DFT results

| Formula | Space group | System | Theory | Remark | Engineering tensile strain at the peak stress [%] |
|---|---|---|---|---|---|
| Mo3Al | No. 223 | Cr3Si-type structure, in tension along [110], other stresses relaxed | r2SCAN meta-GGA | not checked against measurements | 22.5 |
| TaSi2 | No. 180 | C40 structure, in tension along [10-10], other stresses relaxed | r2SCAN meta-GGA | not checked against measurements | 15 |
| CoSi | P213 | B20 structure, in tension along [100], other stresses relaxed | DFT (PBEsol) | not checked against measurements | 25 |
| ZrC | Fm-3m | in tension along [110], other stresses relaxed | r2SCAN meta-GGA | not checked against measurements; in r2SCAN an instability sets in before the peak | 30 |
| SnS2 | No. 164 | 1T polytype, in tension along [10-10], other stresses relaxed | r²SCAN+rVV10 | not checked against measurements; in r2SCAN+rVV10 an instability sets in before the peak | 17.5 |
| ZnSe | No. 216 | in tension along [110], other stresses relaxed | r2SCAN meta-GGA | not checked against measurements | 27.5 |
| RhSi | No. 198 | B20 structure, in tension along [100], other stresses relaxed | r2SCAN meta-GGA | not checked against measurements | 5.4 |
| V2AlC | No. 194 | MAX-phase structure, in tension along [10-10], other stresses relaxed | DFT (PBEsol) | not checked against measurements | 25 |
| CuBe | Pm-3m | in tension along [111], other stresses relaxed | DFT (PBEsol) | not checked against measurements; in r2SCAN an instability sets in before the peak | 25 |
| FeAl | No. 221 | in tension along [100], other stresses relaxed | r2SCAN meta-GGA | not checked against measurements; a lower, probably false magnetic state was set aside; run without spin, though a magnetic state lies lower at the highest stress; in r2SCAN an instability sets in before the peak | 17.5 |